The interstitial-substitutional B-Cl pair (Cl on the Cu site) in Cu in Fm-3m (108-site supercell, 3.39 Å apart, sharing no host neighbours, B beside 6 Cu) was studied in RPBE on rescaled r2SCAN geometries (remark: not checked against measurements; the lone B has another site of nearly the same energy), where its E_bind (> 0 attractive, < 0 repulsive) equals 0.129 eV.
one Cr atom on free-standing graphene with a divacancy whose 4 rim atoms are replaced by N was studied in r2SCAN+rVV10 (remark: this method missed its lab check), where its binding energy at the most stable site, relative to the free atom (positive = bound) equals 7.06 eV, its lowest-energy-site energy with respect to bulk chromium equals -3.31 eV and its relative energy of the deepest site (zero: adatom on pristine sheet) equals -6.64 eV.
Within rev-vdW-DF2, one V atom on free-standing pristine monolayer 1H-NbS2 (remark: the same calculation in r2SCAN+rVV10 missed its lab check) is found to have a binding energy at the most stable site, relative to the free atom (positive = bound) of 5.92 eV, an energy of the transition state for crossing the sheet, with the free atom as zero of -3.29 eV, a lowest-energy-site energy with respect to bulk vanadium of -0.35 eV and an energy relative to bulk V at the transition state for passing through of 2.27 eV.
The H-H pair (interstitial H) in Al in Fm-3m (108-site supercell, 1.93 Å apart, sharing 3 host neighbours, one H beside 4 Al, one H beside 6 Al) was studied in RPBE on rescaled r2SCAN geometries (remark: not checked against measurements; takes r2SCAN's k-mesh correction, which is too large for this functional), where its E_bind (> 0 attractive, < 0 repulsive) equals -0.106 eV.
Within RPBE on r2SCAN+rVV10 geometries, single In atom on a freestanding h-BN sheet, one layer thick, with a divacancy (remark: the same calculation in r2SCAN+rVV10 missed its lab check) is found to have a binding energy at the most stable site, relative to the free atom (positive = bound) of 3.96 eV, an energy of the transition state for crossing the sheet, with the free atom as zero of -3.30 eV, a relative energy of the deepest site (zero: adatom on pristine sheet) of -4.06 eV and a transition-state energy for passing through the sheet, relative to an adatom on the pristine sheet of -3.40 eV.
Within RPBE on r2SCAN+rVV10 geometries, one Ti atom on free-standing monolayer 1T-HfS2 with two S vacancies, one in each face and as close as they can be (remark: the same calculation in r2SCAN+rVV10 missed its lab check) is found to have a binding energy at the most stable site, relative to the free atom (positive = bound) of 4.52 eV and a relative energy of the deepest site (zero: adatom on pristine sheet) of -0.45 eV.
Within RPBE on r2SCAN+rVV10 geometries, Sb single atom + V_Se(top) in free-standing GaSe monolayer (remark: the same calculation in r2SCAN+rVV10 missed its lab check; may not be converged) is found to have a binding energy at the most stable site, relative to the free atom (positive = bound) of 2.06 eV, an energy of the transition state for crossing the sheet, with the free atom as zero of 0.91 eV, a relative energy of the deepest site (zero: adatom on pristine sheet) of -2.16 eV and a transition-state energy for passing through the sheet, relative to an adatom on the pristine sheet of 0.81 eV.
Within rev-vdW-DF2 on r2SCAN+rVV10 geometries, lone zinc atom on a free-standing one-layer 1H-MoS2 membrane with one missing S atom in the top face (remark: the same calculation in r2SCAN+rVV10 missed its lab check) is found to have a binding energy at the most stable site, relative to the free atom (positive = bound) of 0.51 eV, an energy of the transition state for crossing the sheet, with the free atom as zero of 4.43 eV, a relative energy of the deepest site (zero: adatom on pristine sheet) of -0.36 eV and a transition-state energy for passing through the sheet, relative to an adatom on the pristine sheet of 4.58 eV.
Within HSE06+rVV10 on r2SCAN+rVV10 geometries, one Au atom on free-standing monolayer 1H-MoSe2 with two neighbouring empty Se columns (remark: the same calculation in r2SCAN+rVV10 missed its lab check) is found to have a binding energy at the most stable site, relative to the free atom (positive = bound) of 3.23 eV, an energy of the transition state for crossing the sheet, with the free atom as zero of -0.92 eV, a relative energy of the deepest site (zero: adatom on pristine sheet) of -2.35 eV and a transition-state energy for passing through the sheet, relative to an adatom on the pristine sheet of -0.04 eV.
one Sn atom on free-standing pristine monolayer 1H-TaS2 was studied in RPBE on rev-vdW-DF2 geometries (remark: the same calculation in r2SCAN+rVV10 missed its lab check), where its binding energy at the most stable site, relative to the free atom (positive = bound) equals 3.11 eV and its energy of the transition state for crossing the sheet, with the free atom as zero equals 2.85 eV.
one Mo atom on free-standing graphene with a trivacancy was studied in HSE06+rVV10 on r2SCAN+rVV10 geometries (remark: the same calculation in r2SCAN+rVV10 missed its lab check), where its binding energy at the most stable site, relative to the free atom (positive = bound) equals 7.84 eV and its relative energy of the deepest site (zero: adatom on pristine sheet) equals -7.58 eV.
one Bi atom on free-standing monolayer h-BN with a six-atom hole (one ring) whose 6 rim atoms each carry one H was studied in HSE06+rVV10 on r2SCAN+rVV10 geometries (remark: the same calculation in r2SCAN+rVV10 missed its lab check), where its binding energy at the most stable site, relative to the free atom (positive = bound) equals 0.22 eV, its energy of the transition state for crossing the sheet, with the free atom as zero equals 1.83 eV, its relative energy of the deepest site (zero: adatom on pristine sheet) equals -0.03 eV and its transition-state energy for passing through the sheet, relative to an adatom on the pristine sheet equals 2.01 eV.
Within r2SCAN+rVV10, single Ag atom on suspended pristine graphene, 6% biaxial tension applied (remark: this method missed its lab check) is found to have a binding energy at the most stable site, relative to the free atom (positive = bound) of 0.36 eV, an energy of the transition state for crossing the sheet, with the free atom as zero of 7.90 eV, a lowest-energy-site energy with respect to bulk silver of 2.81 eV and an energy relative to bulk Ag at the transition state for passing through of 11.07 eV.
Within rev-vdW-DF2 on r2SCAN+rVV10 geometries, lone chromium atom on a free-standing one-layer 1H-WS2 membrane with one vacant S column (two S atoms missing) (remark: the same calculation in r2SCAN+rVV10 missed its lab check) is found to have a binding energy at the most stable site, relative to the free atom (positive = bound) of 2.43 eV, an energy of the transition state for crossing the sheet, with the free atom as zero of 0.45 eV, a relative energy of the deepest site (zero: adatom on pristine sheet) of -1.36 eV and a transition-state energy for passing through the sheet, relative to an adatom on the pristine sheet of 1.52 eV.
The C-C pair (interstitial C) in CuAl2 in I4/mcm (θ phase structure, 96-site supercell, 5.16 Å apart, sharing no host neighbours, each C beside 4 Al) was studied in r2SCAN (remark: not checked against measurements; may not be converged with the k-mesh), where its E_bind (> 0 attractive, < 0 repulsive) equals -0.017 eV.
Within HSE06+rVV10 on r2SCAN+rVV10 geometries, one W atom on free-standing graphene with a single C vacancy under 4% biaxial tensile strain (remark: the same calculation in r2SCAN+rVV10 missed its lab check) is found to have a binding energy at the most stable site, relative to the free atom (positive = bound) of 9.61 eV, an energy of the transition state for crossing the sheet, with the free atom as zero of -7.15 eV, a relative energy of the deepest site (zero: adatom on pristine sheet) of -8.80 eV and a transition-state energy for passing through the sheet, relative to an adatom on the pristine sheet of -6.35 eV.